hybrid DFT (HSE06) predicts that monoclinic CoAgTe4 in P2/m, #10 (at 0.5 GPa) (remark: without LO-TO splitting) has a highest zone-center phonon frequency of 258 cm-1.

DFT (PBEsol) gives MnCo2Pd in P4mm (at 6 GPa) a lowest optical phonon at the zone centre (negative if imaginary) of 129.6 cm⁻¹.

PBEsol+SOC predicts that tetragonal ScMnAsO in P4/nmm, #129 has a density of states within about 0.2 eV of the Fermi level of 0.490 states/eV per atom, a largest spin moment on one atom of 1.952 μB and a largest orbital moment on one atom, in size of 0.031 μB.

SevenNet-0 (machine-learned potential) predicts that monoclinic BaSr2Ca2O5 in C2/m, #12 has a transverse speed of sound in a polycrystal of 3.236 km/s and an elastic Debye temperature of 415.4 K.